| formula | symmetry | theory | remark | energy of mixing from Mg2YSi2 and Zn2YSi2 in the P4/mmm structure [meV/atom] |
|---|---|---|---|---|
| orthorhombic magnesium zinc yttrium silicide (MgZn3Y2Si4) | Fmmm, no. 69 | PET-MAD-S 1.6 (machine-learned potential) | doubtful: the cell and its end members may not have kept one structure | -2.022 |